Calculated properties

Crystal, Symmetry, Case, Method, out-of-plane strain normal to (11-20) [%]
BaGe4O9, P321, "biaxial ε∥ = -1.6%, (11-20) plane", r2SCAN, 1.487
Mg5HgS4Se2, P3m1, -3% biaxial strain in the (11-20) plane, HSE06, 3.423
211 MAX phase V2AlC, -, "biaxial ε∥ = -1.6%, (11-20) plane", r2SCAN, 1.020
Zr27O49, P3m1, "biaxial ε∥ = +1.6%, (11-20) plane", r2SCAN, -1.510
Ca2TiRh3, R-3m, +2.4% biaxial strain in the (11-20) plane, r2SCAN, -1.919
VWZn, P3m1, "biaxial ε∥ = +2%, (11-20) plane", r2SCAN, -1.649
anti-La2O3-type Mg3N2, -, "biaxial ε∥ = +1.5%, (11-20) plane", HSE06, -0.982